DFT results

| formula | space group | system | functional | remark | result |
|---|---|---|---|---|---|
| MoTe2 | - | sheet | DFT-PBEsol | - | lattice parameter a 3.490 angstrom; mean distance to the closest neighbouring atom 2.706 angstrom; distance between the outermost atomic planes 3.612 angstrom; min. Te–1NN distance 2.706 angstrom; maximum first-shell Te–neighbour separation r_max 2.706 angstrom |
| TiTaC2 | P2/m, No. 10 | uniaxially strained by +1.5% along [001], zero transverse strain | DFT-r2SCAN | - | mean distance to the closest neighbouring atom 2.187 angstrom; min. Ti–1NN distance 2.176 angstrom; maximum first-shell Ti–neighbour separation r_max 2.237 angstrom |
| AlF3 | Pm-3m, No. 221 | - | DFT-PBE | doubtful | harmonic mean of the directional hole effective masses 2.321 mₑ |
| BN | - | sheet, +2.4% uniaxial strain along a shortest lattice vector | DFT (LDA) | without LO-TO splitting | highest phonon wavenumber at q = 0 (without LO–TO splitting) 1360 cm⁻¹ |
| delta-WN | P-6m2, No. 187 | - | DFT-PBE | - | density of states N(E) averaged over approximately EF ± 0.2 eV 0.517 states/eV per atom; mean magnitude of the group velocity on the Fermi surface 6.994 10⁵ m/s |
| AlB3N3P | Cm, No. 8 | - | MACE-MPA-0+D3(BJ) (machine-learned potential) | without LO-TO splitting | highest phonon wavenumber at q = 0 (without LO–TO splitting) 1130 cm⁻¹ |
| Al4Sb3Bi | P-4m2, No. 115 | - | DFT-PBE | - | enthalpy of formation -0.10 eV per atom |
| RuCu2Al | F-43m | - | DFT-PBE | - | stiffness matrix element C11 192.3 GPa; stiffness matrix element C12 154.9 GPa; stiffness matrix element C44 106.1 GPa; Poisson's ratio (Voigt–Reuss–Hill average) 0.354 |